At the PET-MAD-S 1.6 (machine-learned potential) level, tetragonal Zr3Cu2In in P4/mmm shows a volume of 19 Å³ per atom.
At the vdW-DF-cx level, tetragonal BaSrCu6Si2 in P-4m2 (1:1 superlattice) shows a calculated band gap of 0.0 eV.